The (11-20) facet of ZnGa4As4S in R3m, rhombohedral (d_slab = 4.0 Å) was studied in HISS+SOC, where its electron affinity equals 3.43 eV.
Within DFT-PBEsol, the (1 0 0) facet of ThCl4 in I41/a, tetragonal (d_slab = 9.7 Å) is found to have an electron affinity of 4.30 eV.
The (0 0 1) facet of Al2V2O7 in C2/c, monoclinic (d_slab = 9.7 Å) was studied in LDA+U, where its electron affinity equals 5.19 eV.
The (1 0 0) facet of NaZnAsO4 in I-4, tetragonal (d_slab = 10.2 Å) was studied in DFT (LDA), where its electron affinity equals 4.44 eV.
Within HISS, the (11-20) surface of OsTlO3 in R-3 (10.9 Å film) is found to have an electron affinity of 4.60 eV.
Within r²SCAN+D4, a sheet of Sb2Te3 in P-3m1 (2 layers) is found to have an electron affinity of 4.21 eV.
The (0 1 0) facet of CaPb2Te3 in Immm, orthorhombic (d_slab = 16.0 Å) was studied in DFT (LDA), where its electron affinity equals 3.85 eV.
The (11-20) surface of LiBa2CuP2 in P-6m2 (4.3 Å film) was studied in DFT (LDA), where its electron affinity equals 1.97 eV.
Within OFR2, the (1 0 0) facet of InTaO4 in Cmmm, orthorhombic (d_slab = 16.9 Å) is found to have an electron affinity of 5.87 eV.
Within DFT-HSE06, the (0 1 0) facet of Pb5Se3Te2 in Immm, orthorhombic (d_slab = 9.4 Å) is found to have an electron affinity of 3.64 eV.
Within DFT-HSE06, the (11-20) facet of Hf2TiSiC4 in P3m1, trigonal (d_slab = 5.1 Å) is found to have an electron affinity of 2.40 eV.
Within DFT-r2SCAN, the (1 0 0) facet of Pb3Sn2SeTe4 in I4/mmm, tetragonal (d_slab = 4.5 Å) is found to have an electron affinity of 3.55 eV.
Within DFT-PBEsol, a (001)-cut slab of ZrS2 (≈13-Å-thick layer) is found to have an electron affinity of 5.42 eV.
Within DFT-PBEsol, the (11-20) facet of Cs2NaFeH6 in P-3m1, trigonal (d_slab = 9.2 Å) is found to have an electron affinity of 2.31 eV.
An atomically thin sheet of Ga4TeSeS2 in Pm, monoclinic (2-layer) was studied in HSE06+D3 (remark: doubtful), where its electron affinity equals 3.49 eV.
An atomically thin sheet of Ta3TeI7 in P63mc, hexagonal (2-layer) was studied in r²SCAN+D3(BJ)+SOC (remark: doubtful), where its electron affinity equals 5.12 eV.